Calculated properties

According to GGA-PBE, GaN has a θD^el of 610.8 K. Experimentally, it has a Debye temperature of 608 K.

At the Stillinger-Weber (force field) level, cinnabar-type CdTe (No. 152) shows a θD^el of 104.1 K. When CdTe (phase not stated) is measured, the Debye temperature is 158 K (low-temperature limit).

At the SevenNet-0 (machine-learned potential) level, orthorhombic Ag2Se (No. 64) shows a θD^el of 121.7 K. As measured, Ag2Se (P212121) has a Debye temperature of 141 K (298 K).

At the GGA-PBE level, tetragonal HfWC2 (No. 123) (lattice parameters set to HfTiC2 values) shows a θD^el of 545.3 K.

At the GGA-PBEsol level, tetragonal YAl4N5 (No. 87) shows a θD^el of 876.4 K.

At the r²SCAN level, orthorhombic In2GaSb2As (No. 44) (remark: doubtful) shows a θD^el of 233.7 K.

At the LDA level, orthorhombic In3PAs2 (No. 44) (remark: doubtful) shows a θD^el of 249.4 K.

According to PBEsol+D3, Hg3SeTe2 (P3m1) (remark: doubtful) has a θD^el of 124.0 K.